DFT results

We ran TASK on Ti2TaVO8 in Imm2 and found that its D(E) averaged from about 0.4 eV below to about 0.4 eV above EF is 0.284 states/eV per atom, its electron spin polarization in an energy window around EF is 97.98 % and its highest spin moment of any atom is 1.821 Bohr magnetons.

When substitutional Mn on the Ta site in TiTaW in P3m1 (site fraction 1/9) is calculated with HISS, the D(E) averaged from about 0.4 eV below to about 0.4 eV above EF is 0.673 states/eV per atom.